Relaxed structures from a DFT study of the aqueous cleavage of the Si-Si bond of SiH2-Si on an edge of a ten-atom cage cut from silicon and capped with H, as on a (100) face (a cluster model of silicon) by OH⁻ with N(CH3)4⁺; 3 further explicit waters, its parts already together

They can include metastable forms and fragments. Learned potentials proposed many of the starting structures.

The reactants' complex (4 C, 35 H, 1 N, 4 O and 10 Si atoms, singlet), relaxed in B3LYP-D4 in a continuum of water:
54
pbc="F F F"
Si -2.611 -0.964 4.527
Si -3.453 -2.776 3.294
Si -1.693 -4.194 2.656
Si -0.139 -3.005 1.357
Si 0.693 -1.249 2.673
Si -1.051 0.219 3.232
Si -2.098 1.023 1.291
Si -2.976 -0.766 0.052
Si -4.517 -1.945 1.374
Si -1.241 -2.222 -0.562
O -0.135 3.689 -2.63
C 1.763 1.081 -0.699
N 2.786 0.358 -1.523
C 2.218 0.06 -2.878
C 3.161 -0.926 -0.847
C 4.004 1.22 -1.67
O -1.238 1.326 -2.861
O 0.269 4.418 -0.158
O 2.191 3.897 -3.783
H -1.957 -1.457 5.772
H -3.732 -0.067 4.925
H -4.434 -3.536 4.123
H -1.023 -4.742 3.869
H -2.235 -5.342 1.877
H 0.978 -3.912 0.961
H 1.261 -1.825 3.925
H 1.783 -0.522 1.974
H -0.51 1.364 4.021
H -1.118 1.783 0.471
H -3.195 1.956 1.671
H -3.661 -0.252 -1.169
H -5.093 -3.07 0.586
H -5.637 -1.046 1.77
H -1.802 -3.384 -1.306
H -0.289 -1.521 -1.465
H -0.746 4.317 -3.043
H 2.199 1.304 0.281
H 1.488 2.005 -1.217
H 0.887 0.434 -0.584
H 1.328 -0.566 -2.75
H 1.952 1.007 -3.36
H 2.979 -0.47 -3.464
H 3.569 -0.692 0.143
H 2.261 -1.544 -0.75
H 3.912 -1.436 -1.462
H 4.74 0.681 -2.279
H 3.709 2.154 -2.162
H 4.409 1.423 -0.672
H -0.673 0.713 -2.37
H -0.797 2.236 -2.758
H 0.091 4.13 -1.119
H -0.148 3.732 0.383
H 1.272 3.805 -3.35
H 2.295 3.096 -4.317

The products' complex (4 C, 35 H, 1 N, 4 O and 10 Si atoms, singlet), relaxed in B3LYP-D4 in a continuum of water:
54
pbc="F F F"
Si 3.258 -3.699 -2.049
Si 2.962 -1.919 -3.549
Si 0.666 -1.503 -3.811
Si -0.32 -0.914 -1.767
Si 0.027 -2.689 -0.274
Si 2.31 -3.143 0.024
Si 3.489 -1.316 0.913
Si 3.602 0.549 -0.513
Si 4.123 -0.047 -2.729
Si -2.604 -0.337 -1.965
O -3.304 0 -0.56
C -0.643 2.57 0.533
N -0.461 2.088 1.941
C 0.79 2.683 2.513
C -0.349 0.594 1.947
C -1.64 2.501 2.768
O -5.059 0.794 2.592
O -4.446 2.195 0.225
O -3.592 -1.394 1.608
H 4.711 -3.991 -1.886
H 2.609 -4.928 -2.589
H 3.567 -2.279 -4.867
H 0.022 -2.731 -4.357
H 0.474 -0.419 -4.817
H 0.474 0.235 -1.255
H -0.591 -2.403 1.05
H -0.628 -3.916 -0.812
H 2.478 -4.291 0.965
H 4.888 -1.764 1.17
H 2.905 -0.908 2.222
H 4.677 1.455 -0.012
H 3.903 1.126 -3.621
H 5.579 -0.368 -2.771
H -2.658 0.812 -2.929
H -3.24 -1.487 -2.692
H 2.328 1.309 -0.471
H -1.542 2.099 0.119
H 0.238 2.279 -0.05
H -0.751 3.661 0.551
H 0.695 3.775 2.497
H 1.639 2.362 1.899
H 0.906 2.324 3.543
H 0.522 0.311 1.346
H -1.263 0.174 1.516
H -0.222 0.257 2.982
H -1.708 3.596 2.754
H -1.49 2.14 3.792
H -2.542 2.056 2.335
H -3.965 1.375 -0.13
H -4.896 1.379 1.818
H -4.58 -0.03 2.346
H -3.747 2.847 0.383
H -3.456 -0.913 0.725
H -4.146 -2.16 1.399

An intermediate (4 C, 35 H, 1 N, 4 O and 10 Si atoms, singlet), relaxed in B3LYP-D4 in a continuum of water:
54
pbc="F F F"
Si 2.608 -0.371 -4.208
Si 2.637 -1.533 -2.17
Si 0.61 -2.705 -2.019
Si -1.353 -1.489 -2.485
Si -1.116 0.3 -4.002
Si 0.994 1.325 -4.073
Si 1.371 2.645 -2.167
Si 1.043 1.364 -0.222
Si 2.94 -0.01 -0.409
Si -2.588 -0.821 -0.602
O -2.047 0.606 0.067
C 0.431 -2.398 4.438
N 0.089 -1.464 3.317
C -1.369 -1.121 3.377
C 0.9 -0.209 3.445
C 0.392 -2.123 2.006
O -1.343 4.463 0.798
O -2.659 3.044 -1.158
O -2.26 2.286 2.379
H 2.314 -1.295 -5.343
H 3.95 0.226 -4.472
H 3.719 -2.566 -2.217
H 0.656 -3.815 -3.017
H 0.466 -3.352 -0.684
H -2.267 -2.472 -3.15
H -1.432 -0.229 -5.361
H -2.166 1.314 -3.69
H 1.031 2.132 -5.333
H 2.708 3.294 -2.379
H 0.391 3.775 -2.26
H 1.57 2.359 0.801
H 4.26 0.653 -0.67
H 3.171 -0.831 0.82
H -2.601 -1.901 0.422
H -3.994 -0.573 -1.015
H -1.037 0.768 0.013
H 1.501 -2.628 4.385
H -0.164 -3.312 4.322
H 0.192 -1.904 5.388
H -1.602 -0.457 2.539
H -1.947 -2.05 3.3
H -1.571 -0.62 4.331
H 0.626 0.465 2.625
H 1.962 -0.473 3.381
H 0.675 0.254 4.413
H 0.176 -1.41 1.202
H -0.238 -3.014 1.908
H 1.453 -2.396 1.987
H -0.387 4.379 0.666
H -1.748 4.028 0.007
H -2.492 2.151 -0.778
H -2.267 3.011 -2.044
H -1.915 3.086 1.926
H -2.273 1.615 1.667

An intermediate (4 C, 35 H, 1 N, 4 O and 10 Si atoms, singlet), relaxed in B3LYP-D4 in a continuum of water:
54
pbc="F F F"
Si -4.172 -3.118 -1.593
Si -1.829 -3.002 -1.513
Si -1.233 -2.563 0.712
Si -2.156 -0.578 1.566
Si -4.473 -0.531 1.164
Si -5.074 -1.021 -1.049
Si -4.113 0.651 -2.384
Si -1.84 0.754 -1.768
Si -1.111 -1.213 -2.847
Si -1.106 1.417 0.94
O 3.539 1.937 3.618
C 2.45 0.995 -1.977
N 3.184 0.279 -0.883
C 4.461 -0.287 -1.425
C 3.491 1.239 0.226
C 2.33 -0.834 -0.354
O 1.659 3.779 2.54
O -0.44 1.934 2.494
O 1.498 0.129 3.275
H -4.682 -4.163 -0.658
H -4.611 -3.517 -2.962
H -1.26 -4.324 -1.917
H 0.25 -2.541 0.862
H -1.721 -3.679 1.578
H -2.04 -0.728 3.058
H -5.121 -1.505 2.093
H -5.001 0.816 1.535
H -6.565 -1.087 -1.145
H -4.84 1.918 -2.051
H -4.454 0.375 -3.817
H -1.323 1.819 -2.724
H -1.6 -1.461 -4.242
H 0.377 -1.309 -2.939
H -2.002 2.562 0.639
H 0.213 1.412 0.277
H 2.86 1.222 3.539
H 2.238 0.279 -2.78
H 1.515 1.391 -1.567
H 3.084 1.81 -2.345
H 5.071 0.538 -1.812
H 4.216 -0.991 -2.229
H 4.986 -0.802 -0.612
H 4.022 0.699 1.017
H 2.547 1.642 0.609
H 4.117 2.045 -0.174
H 2.104 -1.524 -1.174
H 1.405 -0.4 0.041
H 2.88 -1.347 0.443
H 3.672 2.054 4.57
H 2.373 3.226 2.923
H 0.886 3.172 2.512
H -1.082 2.083 3.206
H 1.643 -0.413 2.485
H 0.781 0.76 3.02
